LaH3 (Fm-3m), (110) surface, 9.7 Å film
functional: r²SCAN
ionization potential: 2.54 eV

Pt3SSe5 (R3), sheet, 1 layer
functional: r²SCAN+rVV10
remark: doubtful
ionization potential: 6.19 eV

AlB3N4, sheet
functional: rSCAN
ionization potential: 5.86 eV

Bi3SbSe2Te4, two-dimensional structure
functional: GGA-PBE
remark: doubtful
ionization potential: 5.03 eV